Q: What does MS0 give for NiCs2BrCl5 in I4mm ((001) biaxial strain, ε = +1.2%)?
A: The calculated electronic band gap is 1.17 eV.

Task: estimate the HSEsol result for CuPtWNb in Pmm2.
Answer: calculated electronic band gap 0.00 eV

Q: What does r2SCAN give for ordered Hf0.75Zr0.25Fe2 in R3m?
A: The calculated electronic band gap is 0.00 eV.

Task: estimate the HSE06 result for PdTi in P4/mmm.
Answer: calculated electronic band gap 0.00 eV

Task: estimate the PBEsol result for Al5In2P5Sb2 in R3m (+3% [11-20] uniaxial strain).
Answer: calculated electronic band gap 0.00 eV

Task: estimate the r2SCAN result for Ga2Rh4CrAl in P4/mmm (at 6 GPa).
Answer: calculated electronic band gap 0.00 eV

Task: estimate the PBEsol result for Al2W5C3 in R-3m (at 5 GPa).
Answer: calculated electronic band gap 0.00 eV

Q: What does PBEsol0 give for Cs4MgCdSn2 in C2/m?
A: The calculated electronic band gap is 1.30 eV.